DFT results

- Fm-3m Li2Se(111) on R3m KBrO3(11-20): r2SCAN+rVV10 with HSE06 band edges valence-band offset (Li₂Se minus KBrO₃) 2.30 eV, conduction-band offset (Li₂Se minus KBrO₃) 1.19 eV
- rhombohedral NaScO₂(0001)/hexagonal MoS₂(0001): r2SCAN+rVV10 interface separation energy 0.419 J m⁻², shortest film–substrate distance 2.98 Å, potential step due to the interface dipole -2.34 eV